Computed values

crystal	symmetry	case	theory	E_surf [J m-2]
YFe6Ga6	Immm	(011) facet	r²SCAN	1.9